At the DFT-r2SCAN level, neutral interstitial nitrogen in TaWN (tantalum tungsten nitride) (P3m1) (periodic cell with 27 atoms) shows a maximum host-atom displacement of 0.167 Å.